Calculated properties

wurtzite beryllium oxide, +3.6% biaxial strain in the (0001) plane, other dimensions held by GGA-PBEsol → ⟨ε∞⟩ 3.146 [experiment: unstrained BeO (P63mc): electronic permittivity = 2.95 (square of refractive index)]
Ga5AlN6 (space group R3), -0.8% uniaxial strain along [0001] by MACE-MPA-0 (machine-learned potential) → E(ε) − E(0) 0.765 meV/atom, uniaxial tensile stress (negative in compression) -2.654 GPa